Compound  System  Method  Remark  Adsorption energy before reaction (negative if bound) [eV]  Reaction energy with products still adsorbed, relative to the separated reactants [eV]
LaF₃(0001) surface  ligand transfer F* + Sn(acac)2 → acac* + SnF(acac), which hands acac to a top La atom (originally bonded to 9 F), surface unit cell of 1.33 nm²  RPBE//r²SCAN+rVV10  not checked against measurements  0.67  0.70